Task: estimate the HSE06 result for Sb4AlP4As (I-4m2) (on the lattice of In4AlP4As).
Answer: calculated band gap 0.00 eV

Task: estimate the PBEsol result for YCd2AsO6 (R3).
Answer: elastic Debye temperature 474.4 K

Task: estimate the B3PW91 result for Al3NP2 (P3m1).
Answer: calculated band gap 1.39 eV

Task: estimate the r2SCAN result for NaLaHfO4 (P4/nmm).
Answer: mean electron mass 1.01 electron masses